According to RPBE on r²SCAN geometries, Ti-for-Ta substitution in amorphous Ta40W35Si25 (mean over sites) (remark: not checked against measurements; a learned potential made the glass; only 2 sites gave a value; sites were chosen for an easy hop of the host's atom) has a dopant–vacancy pair binding energy, adjacent Ta vacancy, positive if attractive of 0.03 eV, a vacancy-mediated migration barrier into an adjacent Ta vacancy of 0.60 eV and a relative activation energy for vacancy hopping vs Ta (barrier difference less binding) of -0.27 eV.

According to DFT (r2SCAN), P on Ta's site in amorphous Ni50Ta50 (mean over sites) (remark: not checked against measurements; a learned potential made the glass; only 1 site gave a value; sites were chosen for an easy hop of the host's atom) has a dopant–vacancy pair binding energy, adjacent Ta vacancy, positive if attractive of 0.01 eV.

At the RPBE on r²SCAN geometries level, Sb on Ta's site in amorphous Ru50Ta50 (mean over sites) (remark: not checked against measurements; a learned potential made the glass; only 1 site gave a value; sites were chosen for an easy hop of the host's atom) shows a dopant–vacancy pair binding energy, adjacent Ta vacancy, positive if attractive of 0.35 eV.

According to PBEsol on r²SCAN geometries, Nb-for-Ta substitution in amorphous Ta39Al14N47 (mean over sites) (remark: not checked against measurements; a learned potential made the glass; sites were chosen for an easy hop of the host's atom) has a dopant–vacancy pair binding energy, adjacent Ta vacancy, positive if attractive of -0.12 eV, a vacancy-mediated migration barrier into an adjacent Ta vacancy of 1.44 eV and a relative activation energy for vacancy hopping vs Ta (barrier difference less binding) of 0.04 eV.

At the RPBE on r²SCAN geometries level, P-for-Ta substitution in amorphous Ir45Ta55 (mean over sites) (remark: not checked against measurements; a learned potential made the glass; only 1 site gave a value; sites were chosen for an easy hop of the host's atom) shows a dopant–vacancy pair binding energy, adjacent Ta vacancy, positive if attractive of -0.52 eV.

According to RPBE on r²SCAN geometries, Li-for-Ta substitution in amorphous Ta50N32O18 (mean over sites) (remark: not checked against measurements; a learned potential made the glass; sites were chosen for an easy hop of the host's atom) has a dopant–vacancy pair binding energy, adjacent Ta vacancy, positive if attractive of -0.26 eV and a relative activation energy for vacancy hopping vs Ta (barrier difference less binding) of -0.93 eV.